DFT results

Within r2SCAN, F diffusion along the Σ7 (21-30)[0001] symmetric tilt grain boundary in hcp Ru (remark: this method missed its lab check) is found to have an energy change on segregation from the lowest-energy site in bulk Ru (negative if energetically favourable) of -2.14 eV.